formula, symmetry, system, theory, atomic volume [Å³/atom]
ordered Ge1.5Si1.5N4, Pm, at 2 GPa, MACE-MPA-0 (machine-learned potential), 11.5
ordered Hf0.5Zr0.5O2, P2_1/m, -1.6% biaxial strain in the (001) plane, DFT-PBEsol, 10.7